r²SCAN+rVV10 run on pseudomorphic Cu/Pt(100), 1-ML overlayer finished: Φ = 4.45 eV, d_min(first layer–Pt_sub) = 2.56 Å, QTAIM (Bader) charge per atom of the first layer = 0.24 e, layer-resolved Hirshfeld spin moment per atom of the top layer, absolute value = 0.01 μB, first moment of the top layer's d-projected DOS relative to E_F = -1.92 eV
r²SCAN+rVV10 run on single Ag adatom on freestanding graphene with a six-atom vacancy where one complete ring is removed, landing site, 66 atoms in the sheet supercell finished: work function on the side with the atom = 4.67 eV
RPBE on rescaled r²SCAN geometries run on RhAl (space group Pm-3m), freestanding (110) thin film (t = 1.47 nm), 7 ML thick (remark: this method missed its lab check on elements' work functions) finished: work function Φ = 4.74 eV
rev-vdW-DF2 run on an adlayer of HCOO on Ru(0001), 1.02 nm² cell (remark: lies above a mixture of thinner and denser layers in rev-vdW-DF2) finished: surface work function at 2.9 adsorbates/nm² = 4.46 eV, average net Bader charge on each adsorbate at 2.9 nm^-2 = -0.57 e, surface work function at 3.9 adsorbates/nm² = 4.23 eV, average net Bader charge on each adsorbate at 3.9 nm^-2 = -0.56 e
r²SCAN+rVV10 run on pseudomorphic Mo/Re(0001), 3 ML finished: Φ = 5.01 eV, d_min(first layer–Re_sub) = 2.76 Å, QTAIM (Bader) charge per atom of the first layer = 0.19 e, layer-resolved Hirshfeld spin moment per atom of the top layer, absolute value = 0.00 μB, first moment of the top layer's d-projected DOS relative to E_F = -0.06 eV
DFT (r2SCAN) run on NbAs (space group I41md), free-standing 0.8 nm diameter [110] nanowire, 14 atoms per repeat, as Nb7As7 (remark: this method missed its lab check on elements' work functions; partly reconstructed from the ideal cut) finished: work function Φ = 4.36 eV
rev-vdW-DF2 run on one W atom on free-standing monolayer 1H-TaS2 with one Ta vacancy, where it lands, in a periodic sheet of 47 atoms finished: work function on the side with the atom = 6.09 eV
r²SCAN+rVV10 run on pseudomorphic Co/Rh(110), 1-ML overlayer (remark: the slab's magnetism may be an artefact) finished: Φ = 4.53 eV, d_min(first layer–Rh_sub) = 2.47 Å, QTAIM (Bader) charge per atom of the first layer = 0.33 e, layer-resolved Hirshfeld spin moment per atom of the top layer, absolute value = 2.21 μB, first moment of the top layer's d-projected DOS relative to E_F = -1.73 eV
r²SCAN+rVV10 run on Cu(110) (clean surface), full inhibitor layer of butanethiol (bound by BuSH → C4H9S* + ½ H2), 1.08 nm² periodic slab, molecular surface concentration 5.6 nm⁻² finished: Φ = 3.34 eV
DFT (r2SCAN) run on Al (space group Fm-3m), isolated [111] wire in vacuum, 1.27 nm in diameter,, 55 atoms/cell (remark: this method missed its lab check on elements' work functions) finished: work function Φ = 4.19 eV
rev-vdW-DF2 run on IrAl(110) slab with Al/Ir termination and an AlF adsorbate layer, supercell area of 1.02 nm² finished: surface work function at 7.8 adsorbates/nm² = 4.21 eV, average net Bader charge on each adsorbate at 7.8 nm^-2 = 0.86 e, surface work function at 9.8 adsorbates/nm² = 4.47 eV, surface work function at 10.8 adsorbates/nm² = 4.26 eV, surface work function at 11.7 adsorbates/nm² = 4.59 eV
rev-vdW-DF2 run on Ni(111) with an adsorbed Me-amd layer, 0.85 nm² cell, Me-amd: N,N'-dimethylacetamidinate finished: surface work function at 1.2 adsorbates/nm² = 3.67 eV, average net Bader charge on each adsorbate at 1.2 nm^-2 = -0.39 e, surface work function at 2.4 adsorbates/nm² = 2.91 eV, average net Bader charge on each adsorbate at 2.4 nm^-2 = -0.47 e, surface work function at 3.5 adsorbates/nm² = 2.78 eV, average net Bader charge on each adsorbate at 3.5 nm^-2 = -0.49 e